Calculated properties

r2SCAN (on a learned potential's structures, which DFT didn't relax again where its forces were small, with any size correction from that potential's own relaxations) gives KNaTiF₆ (P4/nmm) (ion: Na, by: interstitial, directions: 1) a Na interstitial migration barrier of 0.52 eV.